## orthorhombic La3Pd4Ge4 [Immm, No. 71]
ab initio molecular dynamics (r²SCAN, at a learned potential's melting point) results
V_solid at the calculated melting point T_m (ab initio MD): 22.40 A^3/atom

## triclinic Y2CuGe4 [P-1, No. 2], temperature: melting, phases: both
ab initio molecular dynamics (r²SCAN, at a learned potential's melting point) results
V_solid at the calculated melting point T_m (ab initio MD): 20.88 A^3/atom